According to HSE06 hybrid DFT, the (001) surface of Au2Al (Pnma) (17.7 Å film) has an electronic DOS in a window of about ±0.2 eV centered on the Fermi energy of 0.245 states/eV per atom.
According to r2SCAN meta-GGA, a slab cut parallel to the (001) plane of Ir2O2F3 (~11 Å thick, indexed on the ordered crystal's axes) (remark: doubtful: the cells may be in different spin or electronic states, so their differences needn't come from the stated change) has an electronic DOS in a window of about ±0.2 eV centered on the Fermi energy of 0.586 states/eV per atom.
According to r2SCAN meta-GGA, the (110) surface of TiCo2Al3 intermetallic (P4/mmm, tetragonal) (film thickness 9.9 Å) has an electronic DOS in a window of about ±0.2 eV centered on the Fermi energy of 0.760 states/eV per atom.
At the AM05 level, the (001) surface of CaLa4N4 (calcium lanthanum nitride) (I4/m, tetragonal) (film thickness 7.9 Å) shows an electronic DOS in a window of about ±0.2 eV centered on the Fermi energy of 0.660 states/eV per atom.
At the PBEsol+SOC level, the (001) surface of USb (Fm-3m) (9.1 Å film) shows an electronic DOS in a window of about ±0.2 eV centered on the Fermi energy of 3.433 states/eV per atom, a highest spin magnetic moment among all atomic sites of 2.055 Bohr magnetons and a maximum absolute local orbital moment of 3.346 Bohr magnetons.
At the r2SCAN meta-GGA level, the (100) surface of BaAg2Al2 intermetallic (P4/nmm, tetragonal) (film thickness 4.6 Å) shows an electronic DOS in a window of about ±0.2 eV centered on the Fermi energy of 0.523 states/eV per atom.
At the AM05 level, the (10-10) surface of LaPdAg2In4 intermetallic (R-3m, rhombohedral) (film thickness 4.0 Å) shows an electronic DOS in a window of about ±0.2 eV centered on the Fermi energy of 0.869 states/eV per atom.
According to optB86b-vdW, the (100) surface of Nb4Ru5Ir (P-1) (8.9 Å film) has an electronic DOS in a window of about ±0.2 eV centered on the Fermi energy of 0.758 states/eV per atom.
According to r2SCAN meta-GGA, a CuGe2As3(010) slab (Imm2, orthorhombic) (film thickness 11.8 Å) has an electronic DOS in a window of about ±0.2 eV centered on the Fermi energy of 0.171 states/eV per atom.
At the GGA-PBEsol level, InNiF6 (indium nickel fluoride) (R-3, rhombohedral) shows an electronic DOS in a window of about ±0.2 eV centered on the Fermi energy of 0.468 states/eV per atom, a near-E_F spin polarization of 99.99 % and a highest spin magnetic moment among all atomic sites of 0.795 Bohr magnetons.
At the r2SCAN meta-GGA level, the (11-20) surface of Hf2C (R-3m) (8.2 Å film) shows an electronic DOS in a window of about ±0.2 eV centered on the Fermi energy of 0.667 states/eV per atom.
At the DFT-LDA level, the (010) surface of Ti2Al intermetallic (Pnma, orthorhombic) (film thickness 9.0 Å) shows an electronic DOS in a window of about ±0.2 eV centered on the Fermi energy of 1.268 states/eV per atom.
According to HSE06 hybrid DFT, ScNi intermetallic (Pm-3m, cubic) has an electronic DOS in a window of about ±0.2 eV centered on the Fermi energy of 0.494 states/eV per atom and an average v_F of 8.179 10⁵ m/s.
According to MS1, a (100) film of La2Rh2Bi (about 8 Å thick (on the ordered crystal's own axes), with Nd for the outermost La) has an electronic DOS in a window of about ±0.2 eV centered on the Fermi energy of 0.463 states/eV per atom, a near-E_F spin polarization of 1.87 % and a highest spin magnetic moment among all atomic sites of 2.716 Bohr magnetons.
At the r2SCAN+D3(BJ) level, a two-dimensional structure of ScSe5 (scandium selenide) (Cmcm, orthorhombic) (2-layer) (remark: doubtful) shows an electronic DOS in a window of about ±0.2 eV centered on the Fermi energy of 0.306 states/eV per atom.
According to GGA-PBEsol, the (110) surface of Hf4MnFe3 intermetallic (P4/mmm, tetragonal) (film thickness 8.8 Å) has an electronic DOS in a window of about ±0.2 eV centered on the Fermi energy of 0.914 states/eV per atom, a near-E_F spin polarization of -48.26 % and a highest spin magnetic moment among all atomic sites of 2.659 Bohr magnetons.
At the GGA-PBEsol level, K2NiCl4 (potassium nickel chloride) (I4/mmm, tetragonal) shows an electronic DOS in a window of about ±0.2 eV centered on the Fermi energy of 0.246 states/eV per atom, a near-E_F spin polarization of 8.77 % and a highest spin magnetic moment among all atomic sites of 0.169 Bohr magnetons.
According to r2SCAN+SOC, the (100) surface of MgLaRhGe2 (I-4m2) (12.5 Å film) has an electronic DOS in a window of about ±0.2 eV centered on the Fermi energy of 0.528 states/eV per atom.
At the r2SCAN meta-GGA level, elpasolite Rb2NaNiF6 (remark: doubtful: the run may have ended in a false, metastable or unconverged electronic or spin state) shows an electronic DOS in a window of about ±0.2 eV centered on the Fermi energy of 0.899 states/eV per atom, a near-E_F spin polarization of -76.33 % and a highest spin magnetic moment among all atomic sites of 2.182 Bohr magnetons.
According to HSE06 hybrid DFT, the (11-20) surface of Ni2AgIn2 intermetallic (P-3m1, trigonal) (film thickness 8.6 Å) (remark: doubtful) has an electronic DOS in a window of about ±0.2 eV centered on the Fermi energy of 0.436 states/eV per atom.
According to BEEF-vdW, CoCu6 intermetallic (R-3m, rhombohedral) has an electronic DOS in a window of about ±0.2 eV centered on the Fermi energy of 0.446 states/eV per atom, a near-E_F spin polarization of -33.62 % and a highest spin magnetic moment among all atomic sites of 1.597 Bohr magnetons.
At the r2SCAN+D3(BJ) level, a two-dimensional structure of MoReS3Te (Pmn21, orthorhombic) (2-layer) (remark: doubtful: the differences between the cells may be largely numerical noise or rounding) shows an electronic DOS in a window of about ±0.2 eV centered on the Fermi energy of 0.578 states/eV per atom.
According to SOGGA, a B2 VRu(110) slab (Pm-3m, cubic) (film thickness 16.8 Å) has an electronic DOS in a window of about ±0.2 eV centered on the Fermi energy of 1.399 states/eV per atom.
According to HSE06 hybrid DFT, the (010) surface of Mg4La2IrRh intermetallic (Amm2, orthorhombic) (film thickness 6.2 Å) has an electronic DOS in a window of about ±0.2 eV centered on the Fermi energy of 0.516 states/eV per atom.
According to DFT-LDA, Ti2RuB2 (P4/mbm) has an electronic DOS in a window of about ±0.2 eV centered on the Fermi energy of 0.220 states/eV per atom.
At the GGA-PBEsol level, IrPt2Sn4 intermetallic (R-3m, rhombohedral) shows an electronic DOS in a window of about ±0.2 eV centered on the Fermi energy of 0.343 states/eV per atom, a Voigt–Reuss–Hill shear modulus of 43.20 GPa, a VRH Young's modulus of 116.8 GPa, an elastic constant C11 of 180.3 GPa, an elastic constant C12 of 119.1 GPa and an elastic constant C13 of 91.68 GPa.
At the GGA-PBEsol level, the (10-10) surface of Mg3Pd4Al2 intermetallic (P-3m1, trigonal) (film thickness 11.3 Å) shows an electronic DOS in a window of about ±0.2 eV centered on the Fermi energy of 0.371 states/eV per atom.
According to r2SCAN+SOC, the (001) surface of Ag2CuIn4 (C2/m) (10.5 Å film) (remark: doubtful) has an electronic DOS in a window of about ±0.2 eV centered on the Fermi energy of 0.406 states/eV per atom.
According to HSE06 hybrid DFT, BaAg2Zn2 (I4/mmm) has an electronic DOS in a window of about ±0.2 eV centered on the Fermi energy of 0.399 states/eV per atom.
At the BLYP level, the (010) surface of V2Mo13 intermetallic (P-1, triclinic) (film thickness 12.7 Å) shows an electronic DOS in a window of about ±0.2 eV centered on the Fermi energy of 0.776 states/eV per atom.
At the HSE06 hybrid DFT level, the (11-20) surface of CaYPt4Sn2 (P-6m2) (9.0 Å film) (remark: doubtful) shows an electronic DOS in a window of about ±0.2 eV centered on the Fermi energy of 0.358 states/eV per atom.
At the DFT-LDA level, the (100) surface of NpRh2Ge2 (neptunium rhodium germanide) (I4/mmm, tetragonal) (film thickness 4.0 Å) shows an electronic DOS in a window of about ±0.2 eV centered on the Fermi energy of 2.361 states/eV per atom and a near-E_F spin polarization of 80.30 %.